Calculated properties

## HF2⁻ attack on the germanium model cluster GeH(GeH3)(OH)-H in water with cleavage of the Ge–H bond, 3 further explicit waters, etchant at 1 mol/L, direct path with no adduct
LC-ωPBE-D3(BJ)/SMD//B3LYP-D4 results
remark: this method missed its lab check
ΔGRC relative to isolated reactants (T = 25 °C): 22.2 kJ/mol
Gibbs free energy of activation for Ge–F bond formation, Ge–H bond cleavage and H transfer at 25 °C relative to the separated reactants: 126.3 kJ/mol
Gibbs free energy change from the separated reactants to the product complex at 25 °C: 2.9 kJ/mol

## CH2NH(ads) → CH2(ads) + NH(ads) on mixed-terminated (Al/Ni) NiAl(110)
rev-vdW-DF2 results
breaking C-N bond distance at the TS: 2.31 angstrom
TS imaginary mode frequency with a frozen slab (absolute value): 225 1/cm
net adsorbate charge at the transition state from Bader analysis: -1.49 e
ZPE(TS) − ZPE(reactant state): -0.13 eV

## hydroxylated monoclinic HfO2(-111), with 2.3 terminal OH and 2.3 bridging OH per nm², band of the torsion of OH bonded to Hf (mixed with the Hf-O stretch of OH bonded to Hf; one mode per cell) at the reacting site before the step O-H* + SiMe3Cl → O-SiMe3* + HCl, 1.3 nm² cell
PBEsol results
remark: not checked against measurements
infrared intensity I⊥ (per cell, field perpendicular to the surface plane): 39 km/mol

## [Ru(C2H2N3)(H2O)5]+ in aqueous media, octahedral, singlet, ligand bound by 1 ring N; ligand, in any protonation state: 1,2,4-triazole
ωB97M-V/SMD//B3LYP-D4 with 12 explicit outer waters results
net IAO charge on the outer-sphere waters: 0.23 e

## Si(100)-(2×1):Cl with Cl–Si–Si–Cl dimers, Al atom (in C4H10Al; bonded to 2 C, and to Cl of the surface) of reacted AlEt3 (split into C4H10AlCl (with Cl from the slab, with no bond to the surface) and C2H5 (on Si)), coverage 0.85 per nm²
r2SCAN ΔSCF on r2SCAN+rVV10 geometries results
remark: its lab check passed, but had no case like this; its calibration, in a metal, may not carry over; other products may be lower
Al 2p3/2 binding energy (referenced to the vacuum level of the adsorbate-free surface, calibrated to one measured line): 78.79 eV

## the gas-phase dissociative electron attachment e⁻ + GeMe3(O2CH) → GeMe2(O2CH) + CH3⁻
ωB97M-V//ωB97X-D3(BJ) results
remark: not checked against measurements
thermodynamic threshold energy at 0 K: 3.43 eV

## beta-ditantalum hydride
RPBE//rev-vdW-DF2 results
remark: not checked against measurements
E_f: -0.11 eV per atom
experiment: Ta2H (phase not stated): formation enthalpy = -32.6 kJ/mol (single crystal, 298 K)

## zircon (ZrSiO4), Si vacancy, charge -3, spin 1/2, about Cs symmetry, nucleus: Si with 4 O at 1.62 to 1.63 Å, 3.74 Å from the atom with the most spin
HSE06 results
remark: this charge is never the stable one; the isotropic part lacks core polarization
isotropic hyperfine interaction with the ²⁹Si nucleus: -24.8 MHz
²⁹Si anisotropic HFCC A_aniso (A∥ = A_iso + 2A_aniso): -2.75 MHz

## gaseous SnF(NH2)3, name: triamidofluorotin
ωB97M-V without VV10//ωB97X-D3(BJ) results
μ: 0.63 D

## gaseous Zr(MeCp)Me⁺, cation of: methyl(methylcyclopentadienyl)zirconium
ωB97M-V//ωB97X-D3(BJ) results
multiplicity of the electronic ground state: 2

## the reaction Al(CH3CH(CH2)CH3)2(acac)* → Al(CH3CH(CH2)CH3)2* + acac* on Al/Ir-terminated IrAl(110), acac: acetylacetonate
harmonic transition-state theory on r2SCAN+rVV10//rev-vdW-DF2 results
remark: the same calculation in rev-vdW-DF2 missed its lab check on barriers; an earlier saddle may be higher; no saddle, and the path may rise further
log₁₀ of the forward rate constant kf (s⁻¹) at 200 °C: 9.1
log₁₀ of the forward rate constant kf (s⁻¹) at 300 °C: 9.7
log₁₀ of the forward rate constant kf (s⁻¹) at 400 °C: 10.1
log10 of the reverse rate constant in s⁻¹ at 300 °C, per site at unit coverages: 9.1
log10 of the reactive uptake coefficient per gas-surface collision at T = 300 °C: 0.0

## tantalum metal (#229), O trapped at a vacancy, vacancies in equilibrium, under 1 bar each of H2O and H2, if no compound forms
r2SCAN results
remark: not checked against measurements
log10 of the oxygen solubility (atoms per host atom) at 100 °C: -5.8
log10 of the oxygen solubility (atoms per host atom) at 400 °C: -3.8
log10 of the oxygen solubility (atoms per host atom) at 800 °C: -2.7

## the reaction CH2N* → CH2* + N* on Ru/Si-terminated CsCl-type RuSi(110)
r2SCAN+rVV10//rev-vdW-DF2 results
remark: the same calculation in rev-vdW-DF2 missed its lab check
ETS − EIS, with the adsorbed reactant as initial state: 2.23 eV

## monoclinic gallia, Ga vacancy adjacent to a F dopant on an O site, charge +1, spin 3/2, on the Ga site with 4 O at a mean 1.84 Å and the O site with 3 Ga at a mean 1.91 Å, about Cs symmetry, nucleus: Ga with 6 O at 1.91 to 2.12 Å, 4.51 Å from the atom with the most spin
PBEsol on HSE06 geometries results
remark: the ground state is unsure
⁶⁹Ga nuclear quadrupole coupling eQV_zz/h: 13.4 MHz
spin density integrated over the atom's Voronoi cell: -0.005 electrons

## wurtzite-structure AlN containing 16.7 at.% magnesium and 8.33 at.% vanadium relative to total cations, stress-free, one quasi-random Al36Mg8V4N48 cell
r2SCAN+rVV10 results
mass per unit volume: 3.276 g/cc
effective IR-active phonon frequency for E ⊥ c: 620 1/cm
effective polar phonon frequency along the c axis: 568 1/cm

## interstitial H near the interface of Si3N4 on Si(001), 8.5 Å into the Si from interface 1, bonded to 2 Si at charge +1, bonded to 1 Si at charge -1
TASK results
remark: one site in one model; shallow levels aren't counted
stable charge state at the Si VBM: 1 e
stable charge q with the Fermi energy at the bottom of the Si conduction band: -1 e

## low-density amorphous InGaZnO4 (5.53 g/cm³) with one O atom replaced by N, at an O site originally bonded to Zn at 1.96 Å, In at 2.05 Å, In at 2.07 Å, Fermi level at the conduction band minimum, against ½N2 and ½O2
DD-PBE0 results
remark: a learned potential made the glass; not checked against measurements, and a related check on crystals missed; a single hole may be bound too weakly; one site in one model
ΔEf (charge 0): 4.39 eV

## gaseous AlH2(AsH3)⁺, singlet, cation of: (arsine)dihydridoaluminium
ωB97X-D3(BJ) results
q_Hirshfeld(Al): 0.67 e
Hirshfeld atomic charge of each terminal H bound to the Al centre: -0.10 e
Hirshfeld charge on the arsine ligand: 0.53 e

## pristine TiN(100), reaction Ru(C6H6)(chd) → Ru(chd)* + C6H6* (Ru(C6H6)(chd) = (benzene)(1,3-cyclohexadiene)ruthenium) at a full inhibitor layer of butanethiol (bound by BuSH → C4H9S* + ½ H2; 5.6 per nm²), less one molecule per cell,, 1.78 nm² cell, gas at 10 Pa
transition-state theory on r2SCAN+rVV10 results
remark: not checked against measurements; from a constrained structure, not a true saddle; its electronic state is in doubt; the final products' energy is unknown; the inhibitors move aside, over an unknown barrier; the reference layer relaxed to a lower form; with estimated vibrations
log10 of the net rate per site in s⁻¹ at 150 °C, ignoring competing reactions: -45.8
log10 of the net rate per site in s⁻¹ at 250 °C, ignoring competing reactions: -37.2
log10 of the net rate per site in s⁻¹ at 350 °C, ignoring competing reactions: -31.4

## gas-phase dissociation GeH3(SiMe3)⁺ → GeH2(SiMe3)⁺ + H
ωB97M-V//ωB97X-D3(BJ) results
remark: not checked against measurements
fragmentation energy at 0 K: 1.79 eV

## B-doped, O-deficient tetragonal HfO2 (P42/nmc) with B on 6.25% of cation sites and compensating vacancies on 1.56% of O sites, stress-free, one quasi-random Hf30B2O63 cell
PBEsol results
remark: the same calculation in r2SCAN+rVV10 missed its lab check; the tetragonal cell is distorted, and is tetragonal only on average
mean static k value at fixed strain: 29.2
ε_min^S (static, smallest principal value): 21.0
intermediate principal static dielectric constant (strain-clamped): 30.0
maximum principal value of the clamped static dielectric tensor (constant strain): 36.7

## Sn in place of one Rh atom in the top plane of the Rh(110) surface
RPBE on rescaled rev-vdW-DF2 geometries results
remark: the same calculation in rev-vdW-DF2 missed its lab check on pure metals; reference state: run without spin, though it may be magnetic
impurity segregation energy, E(this site) − E(same site type 5.2 Å deep): -1.55 eV

## the reaction cyclo[C(CH2CH3)CH2CH2CH2CH2CH]* → cyclo[C(CH2CH3)CH2CH2CH2CHCH]* + H* on Mo(111)
optB88-vdW//rev-vdW-DF2 results
remark: not checked against measurements
energy of reaction with all species adsorbed separately: -0.44 eV

## gaseous V(OMe), name: methoxovanadium
ωB97M-V//ωB97X-D3(BJ) results
remark: not checked against measurements
IP_vert: 6.62 eV
adiabatic ionization energy (AIE): 6.41 eV
vertical electron affinity (VEA): 0.69 eV
adiabatic electron affinity EA_ad: 0.75 eV
vertical photodetachment energy of the anion: 0.77 eV